Calculated properties

NiRu₂Al₃ in #164 by PET-OMat-S (machine-learned potential) -> V/N 13.0 Å3/atom